Simulation summary

Q: What does PBEsol give for a neutral niobium vacancy (V_Nb) in HfNbC2 (#123) (32-atom cell)?
A: The average outward breathing displacement of the defect's nearest neighbours is 0.094 Å and the maximum host-atom displacement Δr_max is 0.126 Å.